| Crystal | Space group | System | Method | Remark | Result |
|---|---|---|---|---|---|
| MnLiCs$_2$O$_4$ | No. 36 | Re incorporated on the Mn sublattice (Re$_{Mn}$), sublattice concentration 1/4 | AK13 | - | total spin magnetic moment of the cell 6 Bohr magnetons; maximum site-projected spin moment 1.700 Bohr magnetons |
| Pt$_{14}$FeMo | No. 123 | neutral Mo-on-Pt antisite defect (Mo$_{Pt}$) (site 3 of 5), 32 atoms per supercell | r2SCAN | doubtful | total spin magnetic moment of the cell 10.39 Bohr magnetons |
| NbSr$_2$N$_3$ | No. 15 | Si incorporated on the N sublattice (Si$_{N}$) (site 3 of 4), sublattice concentration 1/12 | r2SCAN | - | total spin magnetic moment of the cell 1 Bohr magnetons; maximum site-projected spin moment 0.300 Bohr magnetons |
| Cu$_5$Sc$_5$O$_{13}$ | No. 1 | Zn incorporated on the Cu sublattice (Zn$_{Cu}$) (site 5 of 5), sublattice concentration 1/10 | PBEsol | doubtful: the cells may be in different spin or electronic states, so their differences needn't come from the stated change | total spin magnetic moment of the cell 1 Bohr magnetons; maximum site-projected spin moment 0.363 Bohr magnetons |